First-principles data

Pt5Zn2AlSi7 (No. 160) by DFT (r2SCAN) => volume 16.1 A^3/atom
(20-23)-oriented BiPdTe surface (No. 194) by r2SCAN+rVV10 (remark: perhaps lowered by a distortion) => surface formation energy 0.14 J m-2